Calculated properties

We ran DFT (PBEsol) on YBaCuCrO<sub>5</sub> (space group P4mm) and found that its density of states within about 0.2 eV of the Fermi level is 0.303 states/eV per atom, its spin polarisation near the Fermi level is 79.04 % and its largest spin moment on one atom is 2.473 μB. When In2GeHfO7 (space group Cm) is calculated with DFT (PBEsol) (remark: doubtful), the hole mass (harmonic mean over directions) is 3.734 m_e. When PdNi3Ge2Si2 (space group Pm) (+0.75% biaxial strain in the (010) plane) is calculated with DFT (LDA), the density of states within about 0.2 eV of the Fermi level is 0.309 states/eV per atom. When GeO2 (space group C2/c) is calculated with DFT (r2SCAN) (remark: doubtful: it includes the strain energy of another functional's geometry), the formation energy is -1.75 eV/atom. Experiment gives GeO2 (hexagonal, P3121) a formation enthalpy of -551 kJ/mol, or -1.904 eV/atom (298 K). When ordered Ta<sub>0.5</sub>Nb<sub>0.5</sub>N (space group P3m1) is calculated with DFT (PBE), the density of states within about 0.2 eV of the Fermi level is 0.253 states/eV per atom and the mean Fermi velocity is 3.202 10⁵ m/s. When VTiO3 (space group Pm-3m) (at 4 GPa) is calculated with DFT (PBEsol), the magnetic moment is 0.60 μB/atom. When GeSSe (space group P3m1) (uniaxial [1-100] strain of +1%) is calculated with PBE+D3(BJ), the mean transverse strain is -0.289 %. We ran PBEsol+D3 on GaS (space group R-3m) and found that its energy relative to the P63/mmc structure is 5.58 meV/atom.